DFT results

- amorphous InGaZnO4 (cooled at 3 K/ps), O atom (bonded to 1 Ga and 2 Zn; 3.41 Å from the defect) at interstitial H (charge -1; as H on metal; nearest metals Ga at 1.6 Å, Zn at 2.0 Å, Zn at 2.4 Å, Ga at 3.1 Å and Zn at 3.1 Å): DFT-r2SCAN (remark: not checked against measurements; a learned potential made the glass; usually not the lowest form at this charge; without the cell's charged background, about 0.2 eV higher per unit of positive charge; with the core hole its sign may differ) O 1s binding energy shift without final-state effects, relative to the O average in the defect-free film -0.09 eV, ΔE_B(O 1s, initial state) with respect to the same site in the defect-free cell 0.21 eV